Re₃S₄Br (P2₁/c), (011) face, outermost layer Br, subsurface S, from the bulk band edges by r2SCAN -> ionization potential 6.65 eV